DFT-r2SCAN run on Sr3IrO6 (space group P21/c) finished: K/G = 2.41, longitudinal sound velocity vL = 5.36 km s⁻¹, transverse speed of sound = 2.77 km s⁻¹, vm = 3.10 km s⁻¹, Debye temp. = 377 K, κph,min = 1.0 W/m·K
DFT-r2SCAN run on Nd2S3 (space group Pnma) finished: energy separation ΔE to the next valence band = 0.00 eV
r2SCAN+U run on C-type VP3O9 (space group Cc) finished: C11 = 131 GPa, C12 = 35.1 GPa, C13 = 19.0 GPa, C22 = 119 GPa, C23 = 31.6 GPa, C33 = 94.2 GPa
r2SCAN+U run on MgFeP2O7 (space group P-1) finished: ΔEf = -2.52 eV atom⁻¹
r2SCAN+U run on TiTa3(PO4)6 (space group P1) finished: Ti local moment = 0.72 μB
r2SCAN+rVV10 run on Cs5AgPoO2 (space group P4/mmm) finished: ΔEf = -1.11 eV atom⁻¹
r2SCAN+rVV10 run on Ba3SnI2 (space group C2/m) finished: Sn-site Vzz = 2.67 ×10²¹ V/m², η of the EFG at Sn = 0.09
DFT-r2SCAN run on La2MnZn3Ge4 (space group P-4m2) finished: B0 = 77 GPa
DFT-r2SCAN run on Fe3Co3Ge2 (space group Pmmm) finished: volume scaling exponent of the magnetic moment = 0.69, bulk modulus of elasticity = 192 GPa
DFT-r2SCAN run on Zr6AlSn (space group P-6m2) finished: unscreened Drude plasma frequency ħω_p = 2.72 eV, minimum unscreened plasma energy over polarizations = 2.16 eV, lowest-energy plasmon = 16.33 eV, solar energy absorption of an opaque layer = 40 %, visible light transmittance of a 10 nm film = 20 %, hyperbolic window width = 0.00 eV
r2SCAN+U shifted to the HSE06 gap run on CrSnO4 (space group C2/m) finished: long-wavelength refractive index = 2.46, electronic dielectric constant = 6.04, refractive index at 589 nm = 2.86, Δn(λ → ∞) = 0.717, Δn(589 nm) = 1.252, photon energy at which the direct absorption coefficient reaches 1 μm⁻¹ = 1.91 eV
DFT-r2SCAN run on Hf3NiAl2N (space group Fd-3m) finished: N-site Vzz = -0.98 ×10²¹ V/m², η of the EFG at N = 0.00, unsigned quadrupole coupling constant (QCC) of N = 0.483 MHz, highest zero-field quadrupole resonance frequency of the N nuclei = 0.362 MHz
r2SCAN+rVV10 run on K5NaCl6 (space group C2/m) finished: distance between the nearest sodium and chlorine atoms = 2.92 Å, distance between the nearest potassium and chlorine atoms = 3.06 Å
r2SCAN with spin–orbit coupling run on CsAlF4 (space group I4/mcm) finished: SOC-corrected r2SCAN band gap = 8.09 eV
r2SCAN with spin–orbit coupling run on Y3VCo8 (space group R3m) finished: magnetocrystalline anisotropy constant = 1.02 MJ/m³, MAE = 0.13 meV per magnetic atom, anisotropy field = 4.4 T, magnetic hardness parameter = 1.93, BH_max limit = 68 kJ/m³, spin-only saturation magnetization μ₀M_s = 0.59 T
DFT-HSE06 run on SnGe3Te4 (space group Pmmm) finished: calculated band gap Eg = 0.00 eV
r2SCAN+rVV10 run on C6H20N6O8Pt (space group P-1) finished: E above hull = 391 meV per atom, energy of cohesion = 4.01 eV atom⁻¹, D_calc = 2.26 g/cm^3, formation energy E_f calculated with spin–orbit coupling (SOC) = -0.332 eV atom⁻¹
DFT-r2SCAN run on BaCaAu2P2 (space group P-3m1) finished: K/G = 1.79, longitudinal sound velocity vL = 4.03 km s⁻¹, transverse speed of sound = 2.28 km s⁻¹, vm = 2.54 km s⁻¹, Debye temp. = 265 K, κph,min = 0.59 W/m·K
DFT-r2SCAN run on CuGa8 (space group I4/mmm) finished: cell volume per atom = 16.7 Å³/atom
DFT-r2SCAN run on RbEuMo2O8 (space group P4/nnc) finished: distance between the nearest molybdenum and oxygen atoms = 1.77 Å, distance between the nearest europium and oxygen atoms = 2.42 Å, distance between the nearest rubidium and oxygen atoms = 3.06 Å
DFT-r2SCAN run on Y6Ni2N (space group P21/c) finished: unsigned quadrupole coupling constant (QCC) of N = 0.317 MHz, highest zero-field quadrupole resonance frequency of the N nuclei = 0.259 MHz
r2SCAN+rVV10 run on In2(C2O4)(SeO3)2·4H2O (space group P-1) finished: C45 = 3.7 GPa, C46 = 1.8 GPa, C56 = -4.3 GPa
DFT-r2SCAN run on SrY4S5 (space group C2/m) finished: cell volume per atom = 22.1 Å³/atom
r2SCAN shifted to the HSE06 gap run on CrTiVS4 (space group Cm) finished: calculated blueshift of the absorption onset from the bandgap = 0.24 eV, photon energy at which the direct absorption coefficient reaches 10 μm⁻¹ = 1.56 eV, η_max of an ideal 0.5 μm thick solar cell (direct transitions only) = 25.4 %